Formula, Symmetry, System, Functional, Remark, Result
trigonal Cs2HfF6 (cesium hafnium fluoride), P-3, -, HSE06@PBE, -, calculated largest eigenvalue gap in the neighborhood of the Fermi level 9.795 eV; calculated energy of the lowest unoccupied state relative to the highest occupied state 9.795 eV
tetragonal Nb2HfO6 (niobium hafnium oxide), P42/mnm, "point defect v_Nb×, 36-atom supercell", WC, doubtful, total magnetization of the cell 0.017 Bohr magnetons; maximum atom-resolved spin moment 0.007 Bohr magnetons
tetragonal intermetallic RuCuAl4(100) slab, P4/nmm, 4.1 Å thin film, r2SCAN+SOC, -, calculated bandgap energy 0.0 eV
rhombohedral Sr2Ir3O8 (strontium iridium oxide), R-3m, -, optB86b-vdW, doubtful: it includes the strain energy of another functional's geometry, ΔE_f -1.6 eV per atom